Computed values

monoclinic HfO$_{2}$, Ca$_\text{Hf}$-Ta$_\text{Hf}$, charge 0, spin 1/2, about C1 symmetry, nucleus: Hf with 7 O at 2.02 to 2.36 Å, 2.04 Å from the atom with the most spin by DD-PBE0 on HSE06 geometries (remark: this charge is never the stable one; the isotropic part lacks core polarization) => isotropic ¹⁷⁷Hf hyperfine coupling a -25.5 MHz, axial ¹⁷⁷Hf hyperfine coupling b (A∥ = a + 2b) -1.05 MHz